non-crystalline InGaZnO4 formed by cooling at 270 kelvin per picosecond, O atom (bonded to 2 In and 2 Ga; to 1 In and 2 Ga without the defect; 2.90 Å from the defect) at interstitial H (charge -1; as H on metal; nearest metals Ga at 1.6 Å, Zn at 2.3 Å, Zn at 2.5 Å, In at 3.1 Å and Ga at 3.1 Å)
functional: DFT-r2SCAN
remark: not checked against measurements; a learned potential made the glass; usually not the lowest form at this charge; without the cell's charged background, about 0.2 eV higher per unit of positive charge; with the core hole its sign may differ
initial-state O 1s binding-energy shift (relative to its element's mean in the defect-free film): 0.68 eV
initial-state O 1s binding-energy shift (relative to the same atom without the defect): -0.24 eV